First-principles data

Compound  Space group  Case  Functional  Remark  Result
In6Ga2TeSe7  Cm  sheet, 1 layer  HSE06+D3  doubtful  valence band maximum below the vacuum level 6.26 eV
ZrSiO4  I41/amd  W substituting for Si, 1 in 6  PBEsol  -  M_tot per cell 1.999 μ_B; maximum site-projected spin moment 1.228 μ_B
tetragonal FeCuSb  P4/nmm, No. 129  -  PBEsol  -  lowest zone-center optical phonon frequency (negative if imaginary) 90.76 cm⁻¹
tetragonal BiAg2SbF8  I4/mmm, No. 139  -  rMS-RPBEl  -  effective mass of electrons 0.51 m0